Q: What does r2SCAN meta-GGA give for Sn3Pd4MgSr2 [#115]?
A: The V_zz at the Sr nucleus is 1.01 ×10²¹ V/m², the quadrupole asymmetry parameter for strontium is 0.73, the Sr quadrupolar coupling magnitude is 7.43 MHz, the highest-frequency Sr NQR line is 1.18 MHz, the V_zz at the Mg nucleus is 1.03 ×10²¹ V/m² and the quadrupole asymmetry parameter for magnesium is 0.00.

Task: estimate the r2SCAN meta-GGA result for AlGa3 [#44].
Answer: V_zz at the Al nucleus -0.86 ×10²¹ V/m², quadrupole asymmetry parameter for aluminum 0.33, Al quadrupolar coupling magnitude 3.05 MHz and highest-frequency Al NQR line 0.897 MHz

Task: estimate the r2SCAN meta-GGA result for Ga5Fe2Hf4 [#10].
Answer: V_zz at the Fe nucleus -4.39 ×10²¹ V/m² and quadrupole asymmetry parameter for iron 0.24

Q: What does r2SCAN meta-GGA give for SnIn2AgBa [#107]?
A: The V_zz at the Ba nucleus is 4.71 ×10²¹ V/m², the quadrupole asymmetry parameter for barium is 0.00, the Ba quadrupolar coupling magnitude is 26.9 MHz, the highest-frequency Ba NQR line is 13.4 MHz, the V_zz at the Ag nucleus is -3.85 ×10²¹ V/m² and the quadrupole asymmetry parameter for silver is 0.00.